First-principles data

Crystal & Case & Theory & Remark & Core-level O 1s binding-energy shift (relative to its element's mean in the defect-free film) [eV] \\
\hline
amorphous phase of In-Ga-Zn-O with 1:1:4 cation stoichiometry & O atom (of a hydroxyl; neighbours Zn at 1.99 Å (which has 4 O), In at 2.17 Å (6 O), Ga at 2.27 Å (5 O); H at 0.982 Å; 0.98 Å from the defect) at interstitial H (charge +1; as a hydroxyl; nearest metals Zn at 2.3 Å, Ga at 2.6 Å, Ga at 2.7 Å, In at 2.9 Å and Zn at 2.9 Å) & LAK ΔSCF on r2SCAN geometries & a learned potential made the glass; without the cell's charged background, about 0.2 eV higher per unit of positive charge & 1.24 \\